formula	case	theory	remark	result
reaction Zr(C2H5)Cp2Cl* + H* → ZrCp2Cl* + C2H6* on Al-terminated D023-ZrAl3(110)	-	harmonic transition-state theory on optB88-vdW//rev-vdW-DF2	the same calculation in rev-vdW-DF2 missed its lab check on barriers; a lower minimum lies just before the saddle	log10 of the forward rate constant in s⁻¹ at 200 °C, per site at unit coverages 4.7; log10 of the forward rate constant in s⁻¹ at 300 °C, per site at unit coverages 6.0; log10 of the forward rate constant in s⁻¹ at 400 °C, per site at unit coverages 6.9
a-In–Ga–Zn–O with cation ratio In:Ga:Zn = 1:3:2	Zn atom (bonded to 3 O and 1 H; to 4 O without the defect; 1.73 Å from the defect) at an O vacancy holding one H (charge +1; as H on metal; the missing O was bonded to 1 Ga and 3 Zn; nearest metals Zn at 1.9 Å, Zn at 1.9 Å, Ga at 2.4 Å, Zn at 3.0 Å and Ga at 3.4 Å)	r2SCAN meta-GGA	such values missed their lab check; a learned potential made the glass	electric quadrupole interaction constant C_Q(⁶⁷Zn) -11.9 MHz; electric-field-gradient (EFG) asymmetry η 0.89